Calculated properties

FeB-type TiSi in Pnma, orthorhombic by PW91 => density of states within about 0.2 eV of the Fermi level 0.314 states/eV per atom
SiGe in P63/mmc by DFT (PBEsol) => density of states within about 0.2 eV of the Fermi level 0.367 states/eV per atom, mean Fermi velocity 11.06 10⁵ m/s, energy relative to the C2/m structure 255.4 meV/atom
Ti$_2$CuZnSi$_4$ in P-4m2, tetragonal by DFT (PBEsol) => density of states within about 0.2 eV of the Fermi level 0.203 states/eV per atom
TaN in P63mc by r2SCAN meta-GGA => density of states within about 0.2 eV of the Fermi level 0.186 states/eV per atom, shear modulus (Hill average) 78.75 GPa, Young's modulus (Hill average) 214.9 GPa, elastic constant C11 346.7 GPa, elastic constant C12 173.4 GPa, elastic constant C13 217.2 GPa; vs lab value: TaN (hexagonal): Young's modulus 590 GPa